Calculated properties

TiV5Sb2 (space group P-4m2) by HSEsol → density of states within about 0.4 eV of the Fermi level 0.638 states/eV per atom
Ni4MnFe3 (space group I4/mmm) by HSE06 → density of states within about 0.4 eV of the Fermi level 0.395 states/eV per atom, spin polarisation near the Fermi level -49.66 %, largest spin moment on one atom 3.749 μB
Ti2SiGe3 (space group C222) by HSE06 → density of states within about 0.4 eV of the Fermi level 0.289 states/eV per atom
TaNiSi (space group R-3m), point defect Zn_Si, 1-in-8 replacement by r2SCAN-L → density of states within about 0.4 eV of the Fermi level 0.575 states/eV per atom